DFT results

WC run on SrCaTi2O6 (space group I-42m) (remark: doubtful: it includes the strain energy of another functional's geometry) finished: ΔE_mix vs. I4/mcm SrTiO3 and I4/mcm CaTiO3 = 5.992 meV atom⁻¹